When the recoil ejection of Ge from the surface of bare Si$_{0.5}$Ge$_{0.5}$(100)-p(2×2) with asymmetric dimers (kick 50° from the outward normal at a random open azimuth to the Ge atom, which has 2 Ge-Ge and 1 Ge-Si bonds to the surface and is outermost, 1.22 nm² cell at 0 K, one trajectory after a recoil of 11.74 eV) is calculated with r2SCAN molecular dynamics, the strongest attractive force pulling the germanium atom back towards the surface is 2.43 eV/Å, the height gained by the germanium atom at the force maximum is 0.85 Å, the ejection angle from the surface normal as the Ge clears the surface is 75 deg, the E$_{∥}$ of Ge as it clears the surface is 5.46 eV, the substrate kinetic energy as the germanium atom escapes from the surface is 0.26 eV and the maximum atomic displacement in the slab as the Ge atom clears the surface is 0.58 Å.